DFT results

Within r2SCAN+rVV10, a Nb atom (bonded to 5 Cl, and to Ni of the surface) of intact adsorbed NbCl5 on bare NiAl(110) (coverage 1.08 per nm²) is found to have a minimum Nb–Cl bond length of 2.34 Å, a longest Nb-Cl bond distance of 2.53 Å, a Nb–Ni bond length to the surface of 2.47 Å and a height h above the top non-H atom of the adsorbate-free slab of 2.3 Å.